First-principles data

Calculations on AuRb₂Br [P4/mmm] with DFT (PBEsol) yield a bulk elastic modulus of 16 GPa.
Calculations on PbCaSr₂Te₄ [P2/m] with MACE-MPA-0 (machine-learned potential) yield a bulk elastic modulus of 36 GPa.
With DFT (PBEsol), we obtain for AgHfSc₂ [P4/mmm] a bulk elastic modulus of 85 GPa.
With DFT (PBEsol), we obtain for GaV₄CdC₂ [P6̄m2] a bulk elastic modulus of 174 GPa.
Calculations on Ga₄InCuO₈ [F4̄3m] with MACE-MPA-0 (machine-learned potential) yield a bulk elastic modulus of 150 GPa.
With DFT (LDA), we obtain for BiNaKRb [F4̄3m] a bulk elastic modulus of 19 GPa.
Calculations on LiLuS2 [R-3m] with PET-OMat-S (machine-learned potential) yield a bulk elastic modulus of 51 GPa.
Calculations on Cr2Ga [I4/mmm] with DFT (PBEsol) yield a bulk elastic modulus of 211 GPa.